First-principles data

Task: estimate the HSE06 on r2SCAN+rVV10 geometries result for a periodic (110) heterostructure of alternating B1-phase SrO and BaO layers (2 and 2 cation planes in turn, stress-free, space group Pmmn) (remark: not checked against measurements).
Answer: theoretical band gap 3.64 eV

Task: estimate the GGA-PBEsol result for halite-type Ga0.75Sc0.25N with boron replacing 8.33% of the host cations (stress-free, Ga32Sc12B4N48 SQS supercell, one configuration) (remark: the same calculation in HSE06 missed its lab check).
Answer: theoretical band gap (counting any defect levels) 2.02 eV

Q: What does DD-PBE0 on r2SCAN+rVV10 geometries give for rutile-type TiO2 with 1 substitutional Ga on the Ti sublattice and 1 interstitial H per 16-formula-unit cell (minimum-energy configuration among those examined, symmetry P1, at zero applied stress) (remark: not checked against measurements; the rutile cell can't hold a distortion that may lower it)?
A: The theoretical band gap is 3.18 eV.

Q: What does HSE06 on r2SCAN+rVV10 geometries give for the P21/c monoclinic phase of ZrO2 with Y dopants at 6.25% of cation sites and charge-neutralizing O vacancies at 1.56% of sites (epitaxial constraint: polar phase (001), biaxial strain +2%, orientation of lowest energy for this phase, 1 SQS, Zr30Y2O63) (remark: not checked against measurements)?
A: The theoretical band gap (counting any defect levels) is 5.10 eV.

Q: What does r²SCAN give for Ga0.75Sc0.25N:Lu (12.5 cat%), layered hexagonal structure with the layers fixed flat (stress-free, Ga30Sc12Lu6N48 SQS supercell, one configuration) (remark: the same calculation in HSE06 missed its lab check)?
A: The theoretical band gap (counting any defect levels) is 1.81 eV.

Q: What does GGA-PBEsol give for tetragonal P42/nmc HfO2 with Sn substituting 6.25% of the cations (stress-free, Hf30Sn2O64 SQS supercell, one configuration) (remark: not checked against measurements)?
A: The theoretical band gap (counting any defect levels) is 4.05 eV.

Task: estimate the HSE06 on r2SCAN+rVV10 geometries result for tetragonal P42/nmc HfO2 with Ca substituting 6.25% of the cation sites and charge-compensating vacancies on 3.12% of the O sites (epitaxial constraint: polar phase (001), biaxial strain -2%, orientation of lowest energy for this phase, 1 SQS, Hf30Ca2O62) (remark: not checked against measurements; the tetragonal cell is distorted, and is tetragonal only on average).
Answer: theoretical band gap (counting any defect levels) 5.73 eV

Q: What does r2SCAN+rVV10 give for polar orthorhombic ZrO2 (space group 29) with a cation-site Ti fraction of 9.38% (stress-free, Zr29Ti3O64 SQS supercell, one configuration) (remark: not checked against measurements)?
A: The theoretical band gap (counting any defect levels) is 3.45 eV.

Task: estimate the r2SCAN+rVV10 result for polar Pca2₁ HfO2 with cation-site fractions of 3.12% Y and 3.12% Ta (stress-free, Hf30YTaO64 SQS supercell, one configuration) (remark: not checked against measurements).
Answer: theoretical band gap (counting any defect levels) 4.22 eV

Task: estimate the DFT-LDA result for polar orthorhombic ZrO2 (space group 29) with a cation-site Ti fraction of 6.25% ((001) film, +2% biaxial strain, one Zr30Ti2O64 SQS) (remark: not checked against measurements).
Answer: theoretical band gap (counting any defect levels) 3.05 eV

Task: estimate the GGA-PBEsol result for layered hexagonal (held flat) GaN with Zn on 4.17% of the cation sites and Si on 4.17% of the cation sites (stress-free, one quasi-random Ga44Zn2Si2N48 cell) (remark: the same calculation in HSE06 missed its lab check).
Answer: theoretical band gap (counting any defect levels) 1.41 eV

Task: estimate the HSE06 on r2SCAN+rVV10 geometries result for wurtzite GaN with 6.25% B on the cation sublattice (σ = 0, Ga45B3N48 SQS (one configuration), homogeneous P reversal, wurtzite → h-BN-like → inverted wurtzite).
Answer: theoretical band gap (at the transition state) 3.08 eV

Q: What does HSE06 on r2SCAN+rVV10 geometries give for the P21/c monoclinic phase of ZrO2 with Ga dopants at 12.5% of cation sites and charge-neutralizing O vacancies at 3.12% of sites (epitaxial constraint: polar phase (001), biaxial strain -2%, orientation of lowest energy for this phase, 1 SQS, Zr28Ga4O62) (remark: not checked against measurements)?
A: The theoretical band gap (counting any defect levels) is 5.29 eV.

Task: estimate the HSE06 on r2SCAN+rVV10 geometries result for polar Pca2₁ ZrO2 with cation-site fractions of 12.5% Y and 12.5% Nb (zero stress, single Zr24Y4Nb4O64 SQS, homogeneous polarization switching via the tetragonal phase).
Answer: theoretical band gap (at the transition state) 4.75 eV

Q: What does DD-PBE0 on r2SCAN+rVV10 geometries give for rutile-phase TiO2 containing 2 Dy in place of Ti and 1 vacant O site per 16 formula units (minimum-energy configuration among those examined, symmetry P1, at zero applied stress) (remark: not checked against measurements; the rutile cell is partly reconstructed; the rutile cell can't hold a distortion that may lower it; 4f levels left out)?
A: The theoretical band gap is 3.55 eV.

Task: estimate the HSE06 on r2SCAN+rVV10 geometries result for polar Pca2₁ ZrO2 with cation-site fractions of 3.12% Lu and 3.12% Nb (zero stress, single Zr30LuNbO64 SQS, homogeneous polarization switching via the tetragonal phase).
Answer: theoretical band gap (at the transition state) 4.85 eV

Task: estimate the DD-PBE0 on r2SCAN+rVV10 geometries result for anatase TiO2:Al (2 Al replacing Ti, 1 O vacancy, 8-formula-unit cell) (lowest arrangement found, (101) film at +2% biaxial strain, space group P-1) (remark: not checked against measurements; for one orientation of the dopants).
Answer: theoretical band gap 4.44 eV

Task: estimate the GGA-PBEsol result for the tetragonal P42/nmc phase of HfO2 with 3.12% of the O sublattice left vacant without charge compensation (epitaxially matched to polar-phase (111) at 0% in-plane biaxial strain, oriented to minimize its own energy, Hf32O62 cell) (remark: not checked against measurements).
Answer: theoretical band gap (counting any defect levels) 1.03 eV

Q: What does r²SCAN give for w-GaN with 8.33% As on the anion sublattice (no external stress, supercell composition Ga48N44As4) (remark: the same calculation in HSE06 missed its lab check)?
A: The theoretical band gap (counting any defect levels) is 1.71 eV.

Q: What does HSE06 on r2SCAN+rVV10 geometries give for TiO2 in the α-PbO2 structure with 2 Ti replaced by Ga and 1 oxygen vacancy in a cell of 8 formula units (minimum-energy configuration among those examined, symmetry P1, at zero applied stress) (remark: not checked against measurements; the α-PbO2-type cell's phonons weren't tested)?
A: The theoretical band gap is 4.16 eV.

Task: estimate the HSE06 on r2SCAN+rVV10 geometries result for HfO2 (Pca2₁) ((011) film, ε_biax = -3%, homogeneous ferroelectric switching, layer-swapping path (polar to spacer, spacer to polar)).
Answer: theoretical band gap (at the transition state) 6.32 eV

Task: estimate the HSE06 on r2SCAN+rVV10 geometries result for wurtzite AlN with Mg on 16.7% of the cation sites and Ta on 8.33% of the cation sites ((0001) film at -3% biaxial strain, one quasi-random Al36Mg8Ta4N48 cell, uniform polarization reversal through the layered hexagonal structure).
Answer: theoretical band gap (at the transition state) 1.59 eV

Q: What does HSE06 on r2SCAN+rVV10 geometries give for polar orthorhombic (Pca21) HfO2 with Y on 3.12% of the cation sites, Sc on 3.12% of the cation sites and compensating vacancies on 1.56% of the O sites (stress-free, one quasi-random Hf30YScO63 cell, uniform polarization reversal with oxygen crossing the cation planes, through Pbcm)?
A: The theoretical band gap (at the transition state) is 4.88 eV.

Q: What does r2SCAN+rVV10 give for rutile TiO2 with 1 Ti replaced by Zr in a supercell of 8 formula units (pseudomorphic (110) film on RuO2, P1 symmetry) (remark: not checked against measurements; functionals give different space groups; for one orientation of the dopants)?
A: The theoretical band gap is 2.34 eV.

Task: estimate the r2SCAN+rVV10 result for antipolar orthorhombic (Pbca) Hf0.5Zr0.5O2 with Y on 12.5% of the cation sites and Nb on 12.5% of the cation sites (stress-free, one quasi-random Hf12Zr12Y4Nb4O64 cell) (remark: not checked against measurements).
Answer: theoretical band gap (counting any defect levels) 3.37 eV

Task: estimate the HSE06 on r2SCAN+rVV10 geometries result for a PtSe2/CuInP2Se6 heterostructure (monolayer on polar monolayer) (√3×√3 supercell stacked on 1×1 with a 30° rotation, lattice mismatch taken up by the polar layer, whose dipole points towards the PtSe2 on its side with Cu) (remark: not checked against measurements).
Answer: theoretical band gap 1.94 eV

Q: What does HSE06 on r2SCAN+rVV10 geometries give for GaN:Lu (8.33 cat%), layered hexagonal structure with the layers fixed flat (in-plane cell vectors of the wurtzite phase's (0001) plane scaled by +2% biaxial strain, one special quasi-random Ga44Lu4N48 cell) (remark: this method missed its lab check)?
A: The theoretical band gap (counting any defect levels) is 2.80 eV.

Q: What does HSE give for wurtzite Al0.75Sc0.25N alloyed with Mg and Zr at 8.33% and 8.33% of the cation sites, respectively (stress-free, Al28Sc12Zr4Mg4N48 SQS supercell, one configuration) (remark: this method missed its lab check)?
A: The theoretical band gap (counting any defect levels) is 3.50 eV.

Q: What does HSE06 on r2SCAN+rVV10 geometries give for polar orthorhombic (Pca21) Hf0.5Zr0.5O2 with Zn on 6.25% of the cation sites and compensating vacancies on 3.12% of the O sites (stress-free, one quasi-random Hf15Zr15Zn2O62 cell, uniform polarization reversal with the polar and spacer layers swapping roles)?
A: The theoretical band gap (at the transition state) is 5.17 eV.

Task: estimate the GGA-PBEsol result for polar Pca2₁ HfO2 with cation-site fractions of 3.12% Ba and 6.25% Nb (stress-free, Hf29Nb2BaO64 SQS supercell, one configuration) (remark: not checked against measurements).
Answer: theoretical band gap (counting any defect levels) 2.81 eV

Q: What does HSE give for wurtzite Al0.67Sc0.33N with 12.5% Y on the cation sublattice (stress-free, Al26Sc16Y6N48 SQS supercell, one configuration) (remark: this method missed its lab check)?
A: The theoretical band gap (counting any defect levels) is 4.26 eV.

Q: What does HSE06 on r2SCAN+rVV10 geometries give for wurtzite AlN with 8.33% In on the cation sublattice (uniform switching path through layered-hexagonal, (0001) film, ε_biax = +1%, one quasirandom Al44In4N48 cell)?
A: The theoretical band gap (at the transition state) is 4.18 eV.